According to r²SCAN+rVV10 and r²SCAN, Sr2CaS3 in P-3m1, #164 has an electron–LO-phonon coupling constant αe of 1.65, a polaron binding energy for electrons of 65 meV, a polaron mass for electrons of 0.59 mₑ, a Fröhlich coupling constant α for holes of 2.19, a polaron binding energy for holes of 87 meV and a polaron effective mass mp* (holes) of 1.3 mₑ.

At the DFT-r2SCAN level, zincblende BeO shows an electron–LO-phonon coupling constant αe of 1.34, a polaron binding energy for electrons of 187 meV, a polaron mass for electrons of 0.61 mₑ, a Fröhlich coupling constant α for holes of 2.49, a polaron binding energy for holes of 353 meV and a polaron effective mass mp* (holes) of 2.9 mₑ.

According to DFT-r2SCAN, InSbO4 in P2_1/c, #14 has an electron–LO-phonon coupling constant αe of 1.11, a polaron binding energy for electrons of 75 meV, a polaron mass for electrons of 0.29 mₑ, a Fröhlich coupling constant α for holes of 2.97, a polaron binding energy for holes of 207 meV and a polaron effective mass mp* (holes) of 3.2 mₑ.

At the DFT-r2SCAN level, K2PbO2 in P-1, #2 shows an electron–LO-phonon coupling constant αe of 2.84, a polaron binding energy for electrons of 110 meV, a polaron mass for electrons of 1.6 mₑ, a Fröhlich coupling constant α for holes of 5.77 and a mean polar LO phonon energy of 37 meV.